DFT results

PBE run on Pd4 Se4 Te6 Ti1 [P3m1] finished: DOS near E_F (about ±0.4 eV) = 0.494 states/eV per atom